## Mo3O (P-31c)
DFT-PBEsol results
lattice parameter a: 4.981 Å
c-axis lattice parameter: 9.740 Å
crystal density: 9.642 g/cm³
average distance from each atom to its closest neighbor: 2.155 Å
shortest O–neighbor distance in the first coordination shell: 2.150 Å
longest center-to-vertex distance in the O coordination polyhedron: 2.193 Å